r2SCAN run on hexagonal strontium manganese nickel arsenide (Sr2Mn2NiAs3) (#194) finished: E_f = -0.9 eV/atom